* F-covered monoclinic ZrO2(-111), 18.0 F atoms/nm², top Zr atom (originally bonded to already come out onto the surface, 6.4 Å from its site, and has 6 F) carrying 4 hfac (the surface has 4 F fewer), reconstructed surface, 1.33 nm² cell: r2SCAN+rVV10 (remark: crowded by its periodic images; the surface has many rebuilt forms, and lower ones may exist; the surface is metastable, as it has a lower form) atoms-in-molecules (AIM) Bader charge of Zr 2.82 e, overall QTAIM (Bader) charge of the ligands -2.79 e, Zr atom outward displacement 0.14 Å, shortest bond distance from the Zr atom to the surface 2.11 Å, number of bonds anchoring the zirconium atom to the surface that remain 2